Task: estimate the r²SCAN result for CuCrTaS<sub>4</sub> [No. 74].
Answer: resistivity–mean free path product along the worst axis 48.2 ×10⁻¹⁶ Ω m²

Task: estimate the r²SCAN result for CaPt<sub>2</sub>Ge<sub>2</sub> [No. 12].
Answer: resistivity–mean free path product along the worst axis 23.7 ×10⁻¹⁶ Ω m²

Task: estimate the r²SCAN result for CaIrInGa [No. 12].
Answer: resistivity–mean free path product along the worst axis 33.2 ×10⁻¹⁶ Ω m²

Task: estimate the r²SCAN result for Cu<sub>5</sub>Au<sub>2</sub> [No. 12].
Answer: resistivity–mean free path product along the worst axis 8.98 ×10⁻¹⁶ Ω m²

Q: What does r²SCAN give for Sr<sub>2</sub>RuIrSi<sub>2</sub> [No. 115]?
A: The resistivity–mean free path product along the worst axis is 28.7 ×10⁻¹⁶ Ω m² and the spin polarization P of the electric current is 50 %.

Q: What does r²SCAN+rVV10 give for Ag<sub>2</sub>Br<sub>4</sub>Cl [No. 12]?
A: The resistivity–mean free path product along the worst axis is 513 ×10⁻¹⁶ Ω m².

Task: estimate the r²SCAN result for NbMnSi [No. 189].
Answer: resistivity–mean free path product along the worst axis 28.6 ×10⁻¹⁶ Ω m²

Q: What does r²SCAN give for Sr<sub>2</sub>Au<sub>4</sub>Ge<sub>3</sub>Bi [No. 115]?
A: The resistivity–mean free path product along the worst axis is 24.8 ×10⁻¹⁶ Ω m².

Task: estimate the r²SCAN+rVV10 result for Y<sub>4</sub>GaTe<sub>3</sub> [No. 65].
Answer: resistivity–mean free path product along the worst axis 30.0 ×10⁻¹⁶ Ω m²

Q: What does r²SCAN give for Nb2Pd8Pt [C2/m]?
A: The resistivity–mean free path product along the worst axis is 21.5 ×10⁻¹⁶ Ω m².

Q: What does r²SCAN give for Ni<sub>3</sub>Al<sub>2</sub>Si [No. 65]?
A: The resistivity–mean free path product along the worst axis is 14.7 ×10⁻¹⁶ Ω m².

Task: estimate the r²SCAN result for Mg<sub>3</sub>Pd<sub>5</sub> [No. 65].
Answer: resistivity–mean free path product along the worst axis 15.4 ×10⁻¹⁶ Ω m²

Q: What does r²SCAN give for Pd<sub>5</sub>GeSi [No. 123]?
A: The resistivity–mean free path product along the worst axis is 31.7 ×10⁻¹⁶ Ω m².

Q: What does r²SCAN give for Ca<sub>3</sub>Pd<sub>4</sub>Sb<sub>2</sub> [No. 12]?
A: The resistivity–mean free path product along the worst axis is 481 ×10⁻¹⁶ Ω m².

Task: estimate the r²SCAN result for Hf2Co2Pt [P4/mbm].
Answer: resistivity–mean free path product along the worst axis 14.2 ×10⁻¹⁶ Ω m² and spin polarization P of the electric current 18 %

Task: estimate the r²SCAN result for CsNiNp<sub>2</sub>S<sub>4</sub> [No. 63].
Answer: resistivity–mean free path product along the worst axis 958 ×10⁻¹⁶ Ω m² and spin polarization P of the electric current 100 %

Q: What does r²SCAN give for SrPtSn [No. 62]?
A: The resistivity–mean free path product along the worst axis is 32.7 ×10⁻¹⁶ Ω m².

Task: estimate the r²SCAN result for Mo<sub>8</sub>Cr [No. 139].
Answer: resistivity–mean free path product along the worst axis 12.9 ×10⁻¹⁶ Ω m²

Q: What does r²SCAN give for CaGaGe [No. 12]?
A: The resistivity–mean free path product along the worst axis is 39.9 ×10⁻¹⁶ Ω m².

Q: What does r²SCAN give for CeRuSiH [No. 129]?
A: The resistivity–mean free path product along the worst axis is 51.2 ×10⁻¹⁶ Ω m².

Q: What does r²SCAN give for Co<sub>2</sub>Ni<sub>5</sub>Rh [No. 55]?
A: The resistivity–mean free path product along the worst axis is 11.8 ×10⁻¹⁶ Ω m² and the spin polarization P of the electric current is 66 %.

Q: What does r²SCAN give for Zr3Co2Ir [Cmmm]?
A: The resistivity–mean free path product along the worst axis is 17.8 ×10⁻¹⁶ Ω m² and the spin polarization P of the electric current is 24 %.

Task: estimate the r²SCAN result for Sc2TiGaC [P4/mmm].
Answer: resistivity–mean free path product along the worst axis 21.5 ×10⁻¹⁶ Ω m²

Q: What does r²SCAN give for La3RuRh [P21/c]?
A: The resistivity–mean free path product along the worst axis is 67.0 ×10⁻¹⁶ Ω m².

Q: What does r²SCAN give for Lu<sub>5</sub>Pt<sub>3</sub> [No. 193]?
A: The resistivity–mean free path product along the worst axis is 24.3 ×10⁻¹⁶ Ω m².

Task: estimate the r²SCAN result for La<sub>2</sub>Rh<sub>4</sub>PtGe<sub>3</sub> [No. 115].
Answer: resistivity–mean free path product along the worst axis 54.0 ×10⁻¹⁶ Ω m²

Q: What does r²SCAN give for W2MoAl4Ge2 [C2]?
A: The resistivity–mean free path product along the worst axis is 47.4 ×10⁻¹⁶ Ω m².

Task: estimate the r²SCAN result for CaRh<sub>6</sub>Sb<sub>4</sub> [No. 187].
Answer: resistivity–mean free path product along the worst axis 22.6 ×10⁻¹⁶ Ω m²

Q: What does r²SCAN give for Ca<sub>3</sub>Ni<sub>7</sub>Pt<sub>2</sub> [No. 166]?
A: The resistivity–mean free path product along the worst axis is 20.6 ×10⁻¹⁶ Ω m² and the spin polarization P of the electric current is 18 %.

Task: estimate the r²SCAN result for Ti<sub>4</sub>TaIn<sub>3</sub> [No. 139].
Answer: resistivity–mean free path product along the worst axis 50.9 ×10⁻¹⁶ Ω m²

Q: What does r²SCAN+rVV10 give for BaAg<sub>2</sub>InTe<sub>4</sub> [No. 121]?
A: The resistivity–mean free path product along the worst axis is 132 ×10⁻¹⁶ Ω m².

Q: What does r²SCAN give for Rh<sub>4</sub>AsP [No. 166]?
A: The resistivity–mean free path product along the worst axis is 11.7 ×10⁻¹⁶ Ω m².